{"compound": "Ca7NiMo8O32", "space_group": "P1", "method": "r2SCANh", "remark": "the magnetic order is undecided", "largest atomic magnetic moment [Bohr magnetons]": 1.69, "magnetic polarization J [T]": 0.04}
{"compound": "Co6FeGe3", "space_group": "P2_1/m", "method": "r2SCAN meta-GGA", "average volume per atom [Å^3/atom]": 12}
{"compound": "Sc4SbTe4", "space_group": "C2/m", "method": "r2SCAN meta-GGA", "bulk elastic modulus [GPa]": 48}
{"compound": "CoCuLi2O4", "space_group": "P2/m", "method": "r2SCAN meta-GGA", "shear elastic modulus [GPa]": 88, "Young modulus [GPa]": 221}